Task: estimate the r²SCAN+U result for MnO6Pb2Te (C2/m, no. 12).
Answer: B_0 132 GPa

Q: What does r²SCAN+rVV10 give for Bi2LaPd (P4/nmm, no. 129)?
A: The crystal density is 10.17 g/cm3, the signed distance to the hull of all other phases (positive above) is 4 meV/atom, the cohesive energy E_c is 4.26 eV per atom and the Fermi-level density of states is 0.67 per eV per atom.

Task: estimate the r2SCAN meta-GGA result for Y2AgSe (Cmcm).
Answer: shear modulus G 33 GPa and Young's modulus 86 GPa

Q: What does r²SCAN+U+rVV10 give for CrO5Ti2 (P-1, no. 2)?
A: The crystal density is 4.51 g/cm3 and the signed distance to the hull of all other phases (positive above) is -1 meV/atom.